Relaxed structures from a DFT study of As on Ga's site near the interface of Al2O3 on As-terminated In0.5Ga0.5As(001)

They can include metastable forms and reference structures, such as a clean host or a free molecule. Learned potentials proposed many of the starting structures, and made any amorphous part.

A periodic cell (Al58As57Ga23H4In24O81, charge +2), relaxed in HSE06:
247
Lattice="11.849 0 0 0 11.7451 0 -0.5169 -0.4714 31.2563" pbc="T T T"
As 0.9 0.743 0.247
As 7.961 2.087 0.237
As 4.19 4.724 0.209
As 10.672 4.848 0.337
As 8.116 7.743 0.278
H 5.288 5.759 0.407
As 0.68 6.514 0.365
As 9.6 9.699 0.649
As 3.46 9.349 0.656
In 0.024 2.836 1.513
In 5.802 8.727 1.53
In 5.717 2.901 1.625
Ga 2.651 11.48 1.595
Ga 8.462 0.002 1.694
Ga 2.624 5.756 1.829
Ga 9.099 5.962 1.841
In 11.739 8.596 1.802
As 4.102 1.323 2.993
As 10.112 1.401 3.088
As 7.389 4.405 3.131
As 4.21 7.189 3.142
As 7.25 10.181 3.195
As 1.45 4.159 3.27
As 1.386 10.133 3.272
As 10.182 7.328 3.496
As 8.703 2.827 4.59
Ga 2.82 8.641 4.646
In 5.631 11.655 4.583
Ga 2.856 2.745 4.659
In 5.682 5.738 4.732
In 11.751 5.675 4.723
In 11.619 11.602 4.699
Ga 8.662 8.767 4.751
As 1.449 1.297 6.107
As 7.313 1.369 6.076
As 10.045 4.232 6.149
As 7.279 7.253 6.141
As 4.14 10.16 6.134
As 4.154 4.21 6.17
As 1.461 7.194 6.165
As 10.054 10.176 6.199
Ga 8.744 -0.1 7.643
In 11.719 2.725 7.62
Ga 2.792 5.72 7.619
Ga 8.606 5.789 7.625
In 11.685 8.662 7.631
Ga 2.776 11.588 7.63
In 5.748 2.833 7.684
In 5.717 8.716 7.656
As 4.163 1.297 9.093
As 10.079 1.347 9.093
As 1.394 4.288 9.063
As 7.327 4.307 9.122
As 4.139 7.188 9.071
As 10.056 7.196 9.066
As 1.414 10.139 9.101
As 7.326 10.206 9.077
Ga 2.781 2.811 10.53
In 5.76 -0.124 10.635
In 11.668 -0.138 10.582
Ga 8.726 2.831 10.555
In 11.62 5.711 10.57
In 5.691 5.758 10.612
Ga 2.772 8.628 10.557
Ga 8.695 8.715 10.557
As 1.389 1.396 11.992
As 7.364 1.416 12.031
As 1.361 7.181 12.005
As 7.304 7.244 12.01
As 4.187 10.053 11.997
As 10.078 10.161 12.044
As 4.122 4.241 12.058
As 10.081 4.218 12.062
Ga 2.798 -0.148 13.311
Ga 8.652 5.722 13.42
Ga 8.761 -0.016 13.498
Ga 2.669 5.677 13.493
In -0.189 8.658 13.527
In -0.163 2.795 13.62
In 5.791 2.849 13.579
In 5.753 8.65 13.62
As 4.136 1.257 14.798
As 1.425 10.262 14.814
As 4.011 7.121 14.934
As 9.97 7.148 14.88
As 7.402 10.283 14.9
As 10.129 1.345 15.149
As 1.378 4.264 15.144
As 7.309 4.431 15.063
Ga 8.777 8.789 16.32
Ga 2.846 8.87 16.273
In 5.617 -0.186 16.385
Ga 2.772 2.538 16.419
Ga 8.7 2.943 16.482
In 11.519 5.796 16.5
In -0.082 -0.222 16.618
In 5.506 5.727 16.592
As 0.743 7.992 17.486
As 6.571 7.98 17.508
H 8.427 0.33 17.728
As 2.134 0.578 17.783
As 7.318 1.367 17.765
As 4.562 3.515 17.757
As 10.643 9.481 17.912
As 4.67 9.604 17.854
As 9.992 4.503 18.245
H 1.075 7.709 18.936
Al 3.008 3.954 19.454
O 9.59 -0.24 19.737
O 1.406 4.66 19.765
O 6.871 5.906 19.829
Al -0.162 3.737 19.875
Al 6.907 7.847 19.911
O -0.004 1.949 19.968
Al 8.626 5.717 19.971
Al 1.569 1.04 20.088
Al 7.462 1.742 20.199
O 6.928 9.619 20.192
O 4.512 0.346 20.315
O 8.769 7.489 20.394
Al 10.395 1.045 20.497
O 9.133 2.335 20.516
Al 8.322 10.671 20.517
O 3.819 5.163 20.571
Al 5.621 10.822 20.636
O 2.749 2.496 20.67
O 6.09 2.792 20.707
Al 4.501 1.953 20.77
Al 5.47 5.751 20.883
O 7.117 0.167 20.953
Al 2.126 5.837 21.061
O 5.444 7.516 21.096
O 1.136 -0.139 21.284
O 2.622 7.512 21.437
O 11.151 3.854 21.601
O 8.743 4.955 21.594
O 0.385 6.374 21.626
Al 9.832 8.247 21.659
O -0.317 8.874 21.865
O 9.129 9.876 21.876
Al 9.336 3.32 22.009
Al 4.133 8.314 22.022
O 4.723 10.034 22.023
O 10.497 0.735 22.276
O 6.243 5.125 22.408
Al 1.064 7.83 22.428
Al 0.642 10.385 22.37
O 4.421 2.64 22.506
Al 6.18 3.325 22.459
O 1.991 4.751 22.511
O 7.792 2.546 22.636
Al 0.195 4.971 22.649
Al 2.715 3.181 22.715
Al 7.926 5.888 22.911
O 9.258 7.166 22.979
O 1.908 9.377 23.061
Al 9.734 10.854 23.214
Al 11.416 1.841 23.323
O 1.246 2.412 23.3
Al 4.787 10.969 23.585
O 10.097 2.987 23.666
O 4.095 7.721 23.732
O 5.895 0.735 23.76
O 11.406 10.736 23.823
O 8.468 0.015 24.013
Al 7.477 1.476 24.006
O 3.539 0.506 24.122
O 1.218 7.267 24.137
O 6.123 3.149 24.316
O -0.4 5.148 24.34
O 7.084 7.027 24.258
Al 4.64 1.934 24.424
O 8.322 4.849 24.373
O 6.117 9.99 24.374
O 9.036 9.431 24.526
O 3.226 3.289 24.607
Al 8.8 7.711 24.614
Al 2.57 8.552 24.57
Al 5.386 7.186 24.794
Al 9.954 4.275 24.883
O 3.753 9.961 24.865
Al 7.699 10.443 24.948
O -0.029 1.412 25.012
Al 6.675 4.651 25.079
Al 1.539 2.395 25.191
O 5.101 5.479 25.26
Al -0.122 -0.276 25.392
Al 0.819 6.032 25.377
Al 3.016 -0.298 25.671
O 7.916 1.668 25.797
Al 3.599 4.603 25.794
O 9.602 6.984 25.94
O 2.493 5.907 25.974
Al 5.307 9.848 25.993
O 1.351 10.748 25.961
O 1.021 3.708 26.226
O 2.458 1.305 26.277
O 4.952 1.954 26.253
O 5.326 8.091 26.331
O 2.205 8.43 26.327
O 9.87 3.452 26.438
O 10.341 0.046 26.491
Al 9.541 1.668 26.587
O 7.096 10.27 26.591
Al 6.567 2.347 26.722
O 6.822 4.109 26.73
O 4.398 11.101 26.893
O 0.302 6.639 27.031
Al 10.578 7.567 27.234
O 11.157 9.245 27.273
O 3.54 3.838 27.439
Al 1.142 9.554 27.353
Al 3.523 2.022 27.51
Al 2.21 6.998 27.477
Al 1.137 3.637 27.969
Al 10.634 10.824 27.986
Al 5.236 7.626 28.062
Al 7.683 10.038 28.247
Al 9.71 3.716 28.279
Al 6.773 4.839 28.329
O 3.866 6.533 28.27
O 9.392 1.938 28.365
O 6.913 2.038 28.398
O 6.607 6.574 28.439
O 8.369 8.482 28.394
O 0.469 11.105 28.412
O 1.86 2.112 28.619
O -0.474 4.132 28.63
Al 4.758 11.221 28.646
O 1.751 5.245 28.705
O 1.804 8.443 28.669
O 9.055 11.12 28.712
O 8.475 4.907 28.752
O 10.306 6.784 28.816
O 4.726 9.161 28.809
O 4.461 1.337 28.895
Al 3.642 4.878 28.948
O 6.556 11.198 29.015
Al -0.031 5.807 29.125
Al 8.431 6.862 29.073
Al 8.014 0.821 29.164
O 5.442 4.098 29.212
O 2.991 11.043 29.228
Al 1.558 0.452 29.347
Al 3.08 9.277 29.596
Al 5.683 2.355 29.652
H 9.438 9.456 30.463

A periodic cell (Al58As57Ga23H4In24O81, charge +1, net moment 1 μB), relaxed in HSE06:
247
Lattice="11.849 0 0 0 11.7451 0 -0.5169 -0.4714 31.2563" pbc="T T T"
As 0.921 0.746 0.238
As 7.962 2.089 0.24
As 4.137 4.726 0.18
As 8.122 7.784 0.247
As 10.657 4.846 0.373
H 5.245 5.746 0.385
As 0.663 6.513 0.457
As 3.46 9.351 0.638
As 9.614 9.721 0.643
In -0.009 2.802 1.541
In 5.796 8.736 1.536
In 5.698 2.942 1.619
Ga 2.661 11.48 1.599
Ga 8.492 0.013 1.717
Ga 9.022 5.986 1.805
Ga 2.621 5.737 1.867
In 11.706 8.614 1.862
As 4.126 1.318 3.003
As 7.329 4.505 3.012
As 10.125 1.366 3.112
As 4.189 7.204 3.154
As 7.261 10.174 3.2
As 1.438 4.131 3.287
As 1.398 10.136 3.29
As 10.148 7.29 3.496
As 8.67 2.819 4.607
In 5.655 11.649 4.615
Ga 2.865 2.728 4.669
In 11.729 5.65 4.741
In 5.693 5.744 4.69
Ga 2.809 8.636 4.664
In 11.62 11.593 4.707
Ga 8.664 8.749 4.765
As 1.454 1.283 6.125
As 4.145 10.143 6.143
As 7.327 1.291 6.153
As 4.189 4.198 6.159
As 10.066 4.212 6.194
As 1.458 7.168 6.166
As 7.288 7.225 6.153
As 10.061 10.155 6.214
In -0.124 2.719 7.637
Ga 2.806 5.692 7.609
Ga 8.64 5.757 7.628
In 11.688 8.636 7.634
Ga 2.783 11.57 7.638
In 5.763 2.788 7.679
In 5.726 8.691 7.656
Ga 8.727 11.596 7.674
As 4.163 1.287 9.109
As 10.084 1.319 9.1
As 1.418 4.264 9.077
As 7.332 4.285 9.123
As 4.142 7.167 9.074
As 10.058 7.182 9.087
As 1.417 10.118 9.108
As 7.332 10.155 9.114
Ga 2.791 2.794 10.546
In 11.672 -0.155 10.583
In 5.764 -0.143 10.633
Ga 8.733 2.811 10.55
In 5.699 5.735 10.604
In 11.633 5.69 10.565
Ga 2.777 8.609 10.557
Ga 8.7 8.683 10.582
As 1.392 1.376 12.004
As 7.37 1.398 12.035
As 1.367 7.161 12.013
As 7.305 7.214 12.028
As 4.19 10.037 12.004
As 4.133 4.228 12.071
As 10.088 4.199 12.064
As 10.085 10.146 12.057
Ga 2.802 -0.165 13.316
Ga 8.66 5.698 13.424
Ga 8.767 -0.03 13.5
Ga 2.676 5.663 13.498
In -0.181 8.643 13.527
In -0.16 2.779 13.622
In 5.801 2.833 13.578
In 5.755 8.633 13.62
As 4.142 1.244 14.802
As 1.429 10.245 14.824
As 4.013 7.109 14.945
As 9.975 7.134 14.881
As 7.407 10.269 14.903
As 1.383 4.248 15.15
As 7.316 4.414 15.07
As 10.133 1.333 15.157
Ga 8.784 8.777 16.319
Ga 2.85 8.858 16.283
In 5.624 -0.199 16.384
Ga 2.778 2.525 16.42
Ga 8.704 2.929 16.484
In 11.525 5.786 16.497
In -0.078 -0.234 16.621
In 5.514 5.715 16.593
As 0.744 7.98 17.495
As 6.575 7.973 17.509
H 8.427 0.322 17.74
As 2.136 0.569 17.786
As 7.319 1.359 17.771
As 4.568 3.503 17.76
As 10.645 9.469 17.917
As 4.675 9.596 17.861
As 9.99 4.506 18.246
H 1.07 7.69 18.945
Al 3.011 3.956 19.447
O 9.602 -0.232 19.739
O 1.411 4.666 19.754
O 6.878 5.909 19.827
Al -0.161 3.748 19.867
Al 6.915 7.854 19.908
O -0.003 1.962 19.961
Al 8.632 5.721 19.973
Al 1.57 1.053 20.083
Al 7.467 1.748 20.201
O 6.939 9.627 20.184
O 4.525 0.358 20.312
O 8.774 7.495 20.395
Al 10.401 1.056 20.499
O 9.135 2.342 20.519
Al 8.332 10.679 20.513
O 3.825 5.172 20.558
Al 5.631 10.831 20.629
O 2.75 2.501 20.659
O 6.098 2.799 20.708
Al 4.504 1.967 20.762
Al 5.476 5.759 20.877
O 7.128 0.172 20.955
Al 2.134 5.846 21.044
O 5.453 7.524 21.088
O 1.128 -0.12 21.28
O 2.635 7.525 21.41
O 11.152 3.867 21.591
O 8.746 4.965 21.598
O 0.395 6.388 21.601
Al 9.836 8.255 21.659
O -0.312 8.888 21.848
O 9.132 9.884 21.875
Al 9.339 3.33 22.011
Al 4.141 8.328 22.009
O 4.733 10.045 22.016
O 10.498 0.748 22.277
O 6.245 5.134 22.403
Al 1.08 7.853 22.39
Al 0.64 10.401 22.365
O 4.42 2.658 22.499
Al 6.182 3.334 22.459
O 1.996 4.766 22.498
O 7.796 2.557 22.641
Al 0.198 4.987 22.63
Al 2.718 3.198 22.725
Al 7.927 5.898 22.915
O 9.264 7.176 22.982
O 1.923 9.4 23.03
Al 9.73 10.86 23.218
Al 11.418 1.853 23.323
O 1.245 2.431 23.297
Al 4.79 10.984 23.579
O 10.105 3.004 23.667
O 4.101 7.732 23.716
O 5.894 0.751 23.755
O 11.404 10.735 23.818
O 8.469 0.029 24.015
Al 7.474 1.489 24.012
O 3.539 0.521 24.115
O 1.235 7.297 24.09
O 7.083 7.041 24.245
O 6.122 3.16 24.312
O -0.399 5.172 24.317
Al 4.639 1.947 24.429
O 8.321 4.859 24.376
O 6.123 10.008 24.369
O 9.037 9.442 24.52
O 3.225 3.299 24.605
Al 8.798 7.721 24.618
Al 2.577 8.572 24.553
Al 5.385 7.19 24.784
O 3.759 9.976 24.849
Al 9.962 4.294 24.886
O -0.022 1.407 24.999
Al 7.702 10.455 24.951
Al 6.677 4.653 25.087
Al 1.534 2.395 25.193
O 5.103 5.484 25.257
Al 0.821 6.083 25.323
Al -0.127 -0.275 25.39
Al 3.019 -0.289 25.665
O 7.903 1.676 25.803
Al 3.594 4.614 25.794
O 2.479 5.908 25.942
O 1.353 10.753 25.943
O 9.577 6.988 25.951
Al 5.31 9.853 25.986
O 0.997 3.691 26.227
O 2.46 1.309 26.275
O 4.943 1.979 26.256
O 5.323 8.097 26.316
O 2.222 8.443 26.309
O 9.865 3.461 26.438
O 10.333 0.056 26.483
Al 9.529 1.676 26.593
O 7.099 10.266 26.589
Al 6.558 2.353 26.741
O 6.819 4.115 26.738
O 0.303 6.7 26.921
O 4.407 11.113 26.878
Al 10.593 7.56 27.229
O 11.15 9.256 27.26
Al 1.138 9.558 27.335
O 3.513 3.857 27.441
Al 3.505 2.038 27.52
Al 2.161 6.995 27.46
Al 1.115 3.656 27.963
Al 5.212 7.627 28.047
Al 10.629 10.829 27.98
O 3.839 6.537 28.247
Al 7.687 10.034 28.246
Al 9.696 3.721 28.284
Al 6.76 4.856 28.335
O 9.377 1.946 28.364
O 6.901 2.04 28.411
O 6.593 6.59 28.427
O 8.395 8.483 28.378
O 0.465 11.123 28.389
O 1.853 2.13 28.612
Al 4.753 11.227 28.636
O 11.359 4.115 28.659
O 8.467 4.923 28.75
O 1.696 5.285 28.694
O 1.787 8.453 28.651
O 9.05 11.127 28.706
O 10.337 6.771 28.819
O 4.711 9.165 28.787
O 4.454 1.345 28.892
Al 3.615 4.897 28.952
O 6.55 11.191 29.006
Al 8.44 6.872 29.073
Al 8.001 0.82 29.18
O 5.429 4.107 29.208
O 2.984 11.048 29.2
Al 1.554 0.462 29.341
Al -0.072 5.753 29.285
Al 3.066 9.283 29.578
Al 5.669 2.366 29.669
H 9.506 9.482 30.472

A periodic cell (Al58As57Ga23H4In24O81), relaxed in HSE06:
247
Lattice="11.849 0 0 0 11.7451 0 -0.5169 -0.4714 31.2563" pbc="T T T"
As 4.089 4.721 0.145
As 0.935 0.764 0.241
As 7.968 2.095 0.238
As 8.136 7.876 0.197
As 10.641 4.857 0.363
H 5.202 5.731 0.359
As 0.648 6.522 0.471
As 3.462 9.37 0.633
As 9.647 9.78 0.633
In 5.791 8.745 1.549
In 11.795 2.796 1.561
In 5.693 3.004 1.63
Ga 2.671 11.498 1.614
Ga 8.514 0.038 1.743
Ga 8.952 6.039 1.717
Ga 2.602 5.732 1.866
In 11.694 8.623 1.885
As 7.335 4.584 2.893
As 4.159 1.321 3.015
As 10.116 1.368 3.16
As 4.161 7.211 3.152
As 7.274 10.171 3.205
As 1.429 4.118 3.287
As 1.399 10.141 3.3
As 10.118 7.262 3.463
In 5.724 5.734 4.605
Ga 2.876 2.72 4.669
As 8.605 2.784 4.652
In 11.691 5.62 4.733
Ga 2.789 8.624 4.669
In 5.679 11.641 4.652
In 11.613 11.588 4.714
Ga 8.672 8.726 4.765
As 1.464 1.268 6.131
As 4.236 4.186 6.133
As 7.294 7.189 6.143
As 4.145 10.116 6.143
As 7.359 1.192 6.242
As 10.07 4.168 6.212
As 1.447 7.127 6.155
As 10.07 10.124 6.227
In -0.121 2.701 7.642
Ga 2.824 5.655 7.585
Ga 8.658 5.716 7.618
In 11.693 8.596 7.631
In 5.732 8.655 7.643
Ga 2.788 11.546 7.638
In 5.778 2.733 7.665
Ga 8.711 11.511 7.726
As 4.163 1.266 9.118
As 10.089 1.281 9.105
As 1.44 4.23 9.08
As 7.332 4.252 9.119
As 4.143 7.138 9.068
As 10.057 7.151 9.096
As 1.418 10.088 9.11
As 7.332 10.076 9.161
Ga 8.738 2.78 10.541
Ga 2.796 2.765 10.554
In 5.703 5.702 10.591
In 11.645 5.658 10.551
Ga 2.78 8.581 10.55
Ga 8.703 8.624 10.61
In -0.173 11.563 10.583
In 5.766 11.571 10.626
As 1.396 1.346 12.014
As 7.374 1.369 12.035
As 1.37 7.132 12.014
As 7.301 7.166 12.049
As 4.19 10.011 12.008
As 4.138 4.205 12.078
As 10.095 4.171 12.062
As 10.089 10.117 12.065
Ga 2.805 -0.192 13.322
Ga 8.666 5.66 13.429
Ga 8.771 -0.056 13.496
Ga 2.681 5.639 13.499
In -0.174 8.617 13.525
In -0.158 2.753 13.62
In 5.807 2.807 13.573
In 5.754 8.607 13.619
As 4.146 1.223 14.806
As 1.431 10.219 14.832
As 9.978 7.11 14.881
As 7.409 10.245 14.903
As 4.011 7.088 14.955
As 7.319 4.384 15.079
As 10.134 1.311 15.162
As 1.385 4.223 15.155
Ga 2.852 8.837 16.291
Ga 8.788 8.755 16.315
In 5.629 -0.221 16.382
Ga 2.78 2.501 16.422
Ga 8.707 2.904 16.487
In 11.528 5.768 16.494
In 5.521 5.695 16.593
In -0.078 11.49 16.622
As 0.742 7.961 17.505
As 6.575 7.96 17.51
H 8.428 0.301 17.75
As 2.134 0.55 17.793
As 7.322 1.339 17.778
As 4.568 3.486 17.769
As 10.643 9.45 17.919
As 4.676 9.583 17.867
As 9.986 4.503 18.25
H 1.06 7.668 18.957
Al 3.01 3.962 19.444
O 9.613 -0.226 19.743
O 1.411 4.675 19.75
O 6.882 5.914 19.83
Al -0.161 3.758 19.867
Al 6.92 7.86 19.904
O 0 1.973 19.959
Al 8.636 5.726 19.974
Al 1.57 1.062 20.081
Al 7.473 1.752 20.202
O 6.947 9.634 20.179
O 4.537 0.371 20.307
O 8.777 7.5 20.393
Al 10.408 1.065 20.503
O 9.139 2.349 20.524
O 3.826 5.183 20.55
Al 8.339 10.686 20.511
Al 5.638 10.84 20.624
Al 4.508 1.984 20.745
O 2.749 2.507 20.651
O 6.109 2.808 20.705
Al 5.477 5.768 20.875
O 7.136 0.177 20.959
Al 2.137 5.857 21.037
O 5.456 7.533 21.085
O 1.124 -0.107 21.28
O 2.639 7.537 21.398
O 11.155 3.877 21.591
O 8.749 4.974 21.601
O 0.399 6.399 21.595
Al 9.839 8.264 21.656
O -0.31 8.899 21.84
O 9.136 9.892 21.875
Al 9.341 3.339 22.016
Al 4.143 8.34 22.003
O 4.736 10.057 22.008
O 10.502 0.761 22.281
O 6.245 5.144 22.399
Al 1.085 7.867 22.377
Al 0.638 10.413 22.365
O 4.423 2.673 22.485
Al 6.184 3.343 22.456
O 2.003 4.78 22.492
O 7.799 2.567 22.644
Al 0.203 4.998 22.627
Al 2.724 3.213 22.726
Al 7.926 5.908 22.916
O 9.265 7.186 22.977
O 1.929 9.415 23.018
Al 9.729 10.867 23.222
Al 11.422 1.87 23.323
O 1.246 2.453 23.29
Al 4.79 10.998 23.573
O 10.108 3.02 23.671
O 4.102 7.744 23.708
O 5.894 0.764 23.755
O 11.402 10.738 23.819
O 8.468 0.043 24.013
Al 7.472 1.505 24.019
O 3.539 0.536 24.109
O 1.238 7.317 24.074
O 7.083 7.058 24.233
O 6.121 3.171 24.306
O -0.399 5.189 24.309
Al 4.64 1.96 24.433
O 8.318 4.87 24.378
O 6.122 10.02 24.358
Al 2.578 8.587 24.548
O 9.035 9.456 24.513
O 3.23 3.312 24.599
Al 8.797 7.734 24.614
Al 5.385 7.2 24.777
O 3.76 9.991 24.839
Al 9.964 4.312 24.894
Al 7.699 10.468 24.943
O -0.008 1.409 24.987
Al 6.675 4.656 25.092
Al 1.538 2.404 25.191
O 5.103 5.495 25.251
Al 0.815 6.114 25.31
Al -0.127 -0.267 25.39
Al 3.022 -0.276 25.663
O 7.896 1.689 25.809
Al 3.59 4.63 25.792
O 2.471 5.919 25.927
O 9.58 6.995 25.937
O 1.358 10.763 25.933
Al 5.312 9.865 25.979
O 0.993 3.696 26.219
O 2.466 1.322 26.271
O 4.943 1.996 26.256
O 5.322 8.109 26.304
O 2.228 8.454 26.303
O 9.861 3.475 26.442
O 10.333 0.078 26.477
Al 9.52 1.693 26.605
O 7.097 10.277 26.577
O 6.815 4.124 26.742
Al 6.555 2.362 26.759
O 0.294 6.738 26.891
O 4.412 11.128 26.867
Al 10.582 7.582 27.227
O 11.151 9.278 27.245
Al 1.14 9.571 27.329
O 3.503 3.873 27.435
Al 3.499 2.054 27.527
Al 2.144 7.001 27.46
Al 1.113 3.676 27.954
Al 5.201 7.64 28.038
Al 10.632 10.847 27.976
O 3.834 6.547 28.232
Al 7.697 10.04 28.232
Al 9.694 3.734 28.303
Al 6.758 4.878 28.337
O 8.434 8.492 28.314
O 6.899 2.046 28.424
O 9.375 1.96 28.37
O 6.592 6.614 28.413
O 0.467 11.143 28.378
O 1.853 2.147 28.604
O 1.782 8.468 28.644
Al 4.754 11.237 28.63
O 11.361 4.124 28.655
O 8.465 4.946 28.742
O 1.679 5.322 28.669
O 9.05 11.14 28.693
O 10.346 6.782 28.813
O 4.702 9.178 28.772
O 4.458 1.357 28.888
Al 3.609 4.912 28.95
O 6.55 11.186 28.995
Al 8.447 6.9 29.065
Al 7.996 0.824 29.199
O 5.426 4.123 29.2
O 2.982 11.062 29.182
Al 1.553 0.478 29.345
Al -0.084 5.754 29.315
Al 3.06 9.299 29.575
Al 5.665 2.383 29.687
H 9.584 9.572 30.481

A periodic cell (Al58As57Ga23H4In24O81, charge -1, net moment 1 μB), relaxed in HSE06:
247
Lattice="11.849 0 0 0 11.7451 0 -0.5169 -0.4714 31.2563" pbc="T T T"
As 8.329 7.817 0.238
As 1.003 0.66 0.309
H 5.071 5.424 0.305
As 10.666 4.715 0.385
As 8.466 1.795 0.461
As 0.638 6.417 0.469
As 3.594 9.307 0.631
As 9.845 9.69 0.653
In 6.103 2.802 1.308
In 11.771 2.655 1.614
In 5.893 8.407 1.553
Ga 2.851 11.462 1.615
Ga 2.608 5.635 1.826
Ga 9.08 5.923 1.783
In 0.007 8.544 1.889
Ga 8.717 11.569 1.866
As 6.827 5.177 2.204
As 4.376 1.344 2.906
As 4.1 7.132 3.205
As 7.334 9.985 3.209
As 1.467 4.017 3.281
As 1.497 10.129 3.302
As 10.196 1.27 3.379
As 10.243 7.212 3.48
In 5.795 5.642 4.54
In 5.759 11.564 4.549
Ga 3.013 2.656 4.582
As 8.658 2.719 4.679
In 11.765 5.532 4.737
Ga 2.795 8.583 4.682
Ga 8.747 8.632 4.769
In 11.757 11.502 4.821
As 1.626 1.224 6.14
As 4.318 4.125 6.106
As 7.367 7.074 6.122
As 4.236 10.068 6.123
As 7.446 1.151 6.175
As 10.123 4.061 6.211
As 1.49 7.061 6.186
As 10.152 10.025 6.252
In -0.016 2.629 7.614
In 5.854 2.678 7.631
Ga 2.907 5.602 7.567
Ga 8.718 5.631 7.61
In 5.814 8.58 7.594
Ga 2.903 11.489 7.639
In -0.097 8.516 7.67
Ga 8.819 11.479 7.688
As 4.251 1.222 9.125
As 10.169 1.242 9.098
As 1.508 4.186 9.069
As 7.386 4.188 9.121
As 4.213 7.097 9.057
As 10.099 7.079 9.11
As 1.493 10.042 9.105
As 7.393 10.046 9.111
Ga 2.86 2.723 10.541
Ga 8.799 2.73 10.534
In -0.144 5.601 10.549
Ga 2.844 8.537 10.541
In 5.757 5.656 10.58
Ga 8.75 8.594 10.582
In -0.106 11.513 10.573
In 5.841 11.516 10.619
As 1.444 1.315 12.007
As 7.428 1.329 12.035
As 1.42 7.094 12.006
As 7.343 7.141 12.034
As 4.241 9.979 12.006
As 10.14 4.132 12.065
As 4.181 4.173 12.075
As 10.132 10.085 12.053
Ga 2.849 11.524 13.314
Ga 8.705 5.635 13.417
Ga 8.819 -0.088 13.496
Ga 2.718 5.603 13.497
In -0.135 8.581 13.506
In -0.119 2.715 13.62
In 5.846 2.771 13.563
In 5.796 8.573 13.614
As 4.173 1.204 14.807
As 1.453 10.198 14.816
As 4.04 7.064 14.947
As 10.008 7.091 14.873
As 7.443 10.222 14.901
As 7.341 4.368 15.068
As 10.157 1.294 15.171
As 1.407 4.199 15.159
Ga 8.816 8.733 16.315
Ga 2.874 8.818 16.269
In 5.659 -0.241 16.374
Ga 2.798 2.475 16.428
Ga 8.719 2.898 16.491
In 11.543 5.748 16.497
In 5.543 5.679 16.593
In -0.056 11.467 16.614
As 0.764 7.945 17.498
As 6.591 7.953 17.508
H 8.427 0.312 17.781
As 2.134 0.533 17.805
As 7.317 1.346 17.784
As 4.557 3.496 17.784
As 4.681 9.57 17.848
As 10.666 9.432 17.919
As 9.958 4.531 18.258
H 1.089 7.656 18.95
Al 2.979 3.987 19.441
O 9.597 -0.208 19.75
O 1.379 4.701 19.743
O 6.853 5.942 19.842
O -0.038 2 19.948
Al -0.194 3.785 19.872
Al 6.891 7.89 19.912
Al 8.605 5.758 19.999
Al 1.531 1.086 20.077
Al 7.434 1.779 20.213
O 6.919 9.667 20.181
O 4.525 0.399 20.312
O 8.745 7.536 20.406
Al 10.374 1.095 20.513
O 9.097 2.376 20.536
O 3.79 5.219 20.539
Al 8.316 10.717 20.52
O 2.714 2.522 20.609
Al 4.468 2.014 20.748
O 6.075 2.832 20.713
Al 5.621 10.874 20.654
Al 5.441 5.801 20.879
O 7.116 0.205 20.976
Al 2.101 5.893 21.027
O 5.419 7.569 21.081
O 1.067 -0.071 21.285
O 2.605 7.576 21.389
O 11.115 3.905 21.591
O 8.709 5.009 21.628
O 0.362 6.436 21.573
Al 9.795 8.303 21.678
O -0.356 8.935 21.838
O 9.092 9.934 21.897
Al 9.29 3.366 22.033
Al 4.109 8.373 22.008
O 4.705 10.091 22.022
O 10.456 0.804 22.289
O 6.196 5.174 22.4
Al 1.047 7.909 22.359
Al 0.576 10.454 22.379
O 4.371 2.722 22.473
Al 6.136 3.374 22.465
O 1.962 4.825 22.486
Al 0.156 5.042 22.617
O 7.752 2.601 22.672
Al 2.692 3.271 22.768
Al 7.87 5.943 22.946
O 9.221 7.228 22.994
O 1.88 9.458 23.012
Al 11.376 1.915 23.325
O 1.199 2.511 23.289
Al 9.658 10.914 23.258
Al 4.742 11.041 23.59
O 10.062 3.062 23.68
O 4.059 7.772 23.708
O 5.838 0.808 23.775
O 11.338 10.77 23.834
O 1.196 7.352 24.047
O 8.421 0.123 24.063
O 3.492 0.583 24.115
Al 7.395 1.575 24.085
O 7.03 7.125 24.205
O 6.072 3.196 24.312
O 11.385 5.24 24.289
O 8.255 4.906 24.412
O 6.074 10.079 24.379
Al 4.596 1.997 24.483
Al 2.527 8.623 24.545
O 8.964 9.523 24.521
O 3.193 3.364 24.605
Al 8.726 7.799 24.616
Al 5.343 7.225 24.779
O 3.703 10.03 24.834
Al 9.917 4.346 24.909
O -0.047 1.438 24.972
Al 7.638 10.541 24.984
Al 1.468 2.452 25.187
Al 6.635 4.636 25.157
O 5.081 5.518 25.281
Al 0.765 6.153 25.283
Al -0.192 -0.224 25.409
Al 2.961 -0.234 25.662
Al 3.537 4.683 25.806
O 7.77 1.701 25.91
O 2.424 5.977 25.892
O 9.49 7.062 25.948
O 1.3 10.82 25.946
Al 5.252 9.904 25.995
O 2.408 1.376 26.247
O 0.908 3.761 26.182
O 4.888 2.077 26.303
O 5.275 8.145 26.291
O 2.167 8.513 26.295
O 10.271 0.143 26.492
O 9.791 3.5 26.45
O 7.027 10.32 26.607
Al 9.417 1.729 26.655
O 6.782 4.129 26.806
O 0.228 6.816 26.823
Al 6.473 2.375 26.949
O 4.352 11.184 26.856
Al 10.53 7.64 27.209
O 11.089 9.341 27.23
Al 1.08 9.63 27.341
O 3.35 3.927 27.437
Al 2.068 7.056 27.444
Al 3.387 2.111 27.531
Al 1.059 3.746 27.924
Al 5.151 7.689 28.029
Al 10.556 10.893 27.991
O 3.764 6.62 28.193
Al 9.629 3.783 28.334
O 8.388 8.564 28.341
Al 7.63 10.104 28.267
O 9.255 2.026 28.398
Al 6.702 4.951 28.375
O 6.55 6.688 28.424
O 0.391 11.192 28.39
O 1.735 2.179 28.577
O 11.304 4.178 28.639
O 1.58 5.441 28.599
O 1.719 8.521 28.643
Al 4.678 11.297 28.629
O 6.772 2.151 28.662
O 4.656 9.237 28.733
O 8.979 11.204 28.701
O 8.417 5.012 28.766
O 10.322 6.841 28.798
O 4.34 1.405 28.856
Al 3.513 5.01 28.953
O 6.474 11.261 29.015
O 5.288 4.263 29.136
Al 8.425 6.967 29.085
O 2.914 11.086 29.182
Al 7.913 0.869 29.32
Al -0.133 5.802 29.315
Al 1.488 0.513 29.364
Al 3.023 9.322 29.578
Al 5.362 2.549 29.781
H 9.731 9.633 30.523
As 3.343 4.091 31.246
